DFT results

## In3P2As (100) surface [C2, No. 5], thickness t = 12.6 Å
GGA-PBEsol results
EA: 4.15 eV

## Ga6Ge5 [R-3c], neutral Ge vacancy (6-fold site), 44-atom cell, Ga-rich
PET-OMAD-S (machine-learned potential) results
formation energy E_f: 1.20 eV

## Mg4Ag5Zn [P4/mmm]
PET-OMat-S (machine-learned potential) results
frequency of the lowest Γ-point optical mode (negative values denote imaginary frequencies): 50.54 cm^-1

## Ti2Cr2C3N [R-3m], neutral Ti vacancy, 32-atom cell, from the pure elements
GGA-PBEsol results
remark: doubtful: the cells may be in different spin or electronic states, so their differences needn't come from the stated change
formation energy E_f: 5.15 eV